DFT results

## bare TiN(100), inhibitor layer of hexafluoroacetylacetone (enol) (bound by Hhfac → C5HO2F6* + ½ H2), 1.78 nm² cell
RPBE//r2SCAN+rVV10 results
remark: r2SCAN+rVV10 missed its lab check on layers' densities and losses; its electronic state is in doubt; the full layer is bonded otherwise than a lone molecule
saturation coverage (until sites run out or further molecules gain over 2.0 eV less than the first): 2.8 molecules per nm²